YTiNO$_{2}$ (I2$_{1}$2$_{1}$2$_{1}$)
functional: r²SCAN
mean electron effective mass: 0.82 electron masses

In$_{3}$Al$_{3}$Sb$_{2}$As$_{4}$ (P3m1), -3% biaxial (11$\bar{2}$0) strain at constant perpendicular cell length
functional: MACE-MPA-0 (machine-learned potential)
lowest optical phonon at the zone centre (negative if imaginary): 26.94 cm⁻¹